- In2BAs3 in P3m1, trigonal, (11-20) surface, 4.0 Å film: PBEsol+D3 (remark: doubtful: it includes the strain energy of another functional's geometry) surface energy σ 0.43 J m-2
- ZrTi2N3 in P-3m1, Nb substituting for Zr, 1 in 4: PW91 (remark: doubtful: it includes the strain energy of another functional's geometry) energy of substitution 1.30 eV
- TiMoC2 in R-3m, rhombohedral, neutral C monovacancy, 28-atom cell: DFT (PBE) electronic density of states near the Fermi level (within about 0.4 eV) 0.380 states/eV per atom
- h-magnesium monoxide, (11-20) surface, 8.7 Å film: LAK ionisation energy 5.64 eV [observed: MgO (Fm-3m): ionisation energy = 6.7 eV (MIES)]